Crystal	Space group	Case	Method	Remark	Result
alpha-GaN	-	cadmium–sulfur defect pair (Cd$_{\mathrm{Ga}}$–S$_{\mathrm{N}}$), charge 0, atom: Ga with 3 N at 1.91 to 1.92 Å and 1 S at 2.22 Å, 2.2 Å from the defect	PBEsol ΔSCF on r²SCAN geometries	such values missed their lab check, which had only other elements	Ga 2p binding energy shift with respect to the pristine bulk 0.32 eV
amorphous In-Ga oxide (In:Ga = 1:5)	-	O atom (bonded to 3 Ga; 3.65 Å from the defect) at an O vacancy holding one H (charge -1; as H on metal; the missing O was bonded to 3 Ga; nearest metals Ga at 1.7 Å, Ga at 1.8 Å, Ga at 2.2 Å, In at 3.2 Å and Ga at 3.4 Å)	DFT-r2SCAN	not checked against measurements; a learned potential made the glass; metals trap two of the electrons, and in HSE06 such forms are almost never as stable as charge +1; without the cell's charged background, about 0.2 eV higher per unit of positive charge; with the core hole its sign may differ	initial-state ΔBE(O 1s) vs. the O mean in the defect-free film -0.46 eV; O 1s BE shift (initial state only, same atom, defective minus pristine) 0.04 eV
amorphous In-Ga-Zn-O (In:Ga:Zn = 3:1:2)	-	Zn atom (bonded to 4 O; 3.83 Å from the defect) at interstitial H (charge +1; as a hydroxyl; nearest metals In at 2.5 Å, Ga at 2.5 Å, In at 2.6 Å, In at 2.7 Å and Zn at 2.8 Å)	HSE06 on r²SCAN geometries	such values missed their lab check; a learned potential made the glass; the sign means little, as η is near 1	electric quadrupole interaction constant C_Q(⁶⁷Zn) -18.9 MHz
Pmc21 MgZnO$_{2}$ doped with 1.3×10^21 cm^-3 Al on Zn sites (6.25% substitution)	-	ordered alloy, periodic array of neutral dopants, at the undoped r2SCAN lattice	DFT-r2SCAN	not checked against measurements	spin-orbit-induced change in the band-filling energy E$_{F}$ − E$_{c}$ of the undoped host at equivalent rigid-band electron doping 0.000 eV
the reaction Ir(CH2CHCH2)(CO)3* → Ir(CO)3* + CH2CHCH2* on Ir(211) precovered with 5.5 H per nm²	-	1.82 nm² cell	RPBE//rev-vdW-DF2	the barrier may be far too high, as the path may not begin at the reactant's lowest pose	apparent activation barrier, referenced to the gas-phase reactant -0.25 eV; E$_{TS}$(covered) − E$_{TS}$(clean), both relative to the gas phase 1.20 eV
β-Si$_{3}$N$_{4}$(0001) with F and NH coverages of 6.0 and 6.0 nm⁻²	-	one impact of a neutral 50 eV Ar atom, incident along the normal, on a line that passes 0.15 Å from H 0.7 Å above the top and 0.52 Å from N 0.2 Å below the top, slab at 0 K	r²SCAN+rVV10 on r²SCAN geometries	not checked against measurements; one trajectory, not a mean	reaction energy for initial slab + free projectile → relaxed slab + outgoing species at rest 4.98 eV
polar orthorhombic (Pca21) HfO2 with Ti on 12.5% of the cation sites	-	(001) film at -2% biaxial strain, one quasi-random Hf28Ti4O64 cell, uniform polarization reversal with oxygen crossing the cation planes, through Pbcm	r²SCAN+rVV10	not checked against measurements	energy barrier for polarization reversal 120.1 meV per formula unit; ΔE between final and initial polarization states, E$_{final}$ − E$_{initial}$, with dopants kept on their original sites 0.0 meV per formula unit; P$_{s}$ = ΔP/2 along the c axis 66.0 μC/cm2
zinc-blende InP	F-43m	O on P's site next to P on In's site, charge +3, atom: In with 3 P at 2.50 to 2.51 Å, 2.9 Å from the defect	PBEsol ΔSCF on r²SCAN geometries	such values missed their lab check, which had only other elements; one k-point can split like atoms by about 0.3 eV	In 3d binding energy shift with respect to the pristine bulk 1.07 eV